Bi2 La1 O4 Te1 [#123] | r2SCAN | shear modulus: 27.8 GPa | Young's modulus: 72.2 GPa | Poisson's ratio: 0.30 | density: 7.74 g/cm3 | bulk modulus: 54.9 GPa | universal anisotropy index A^U: 1.7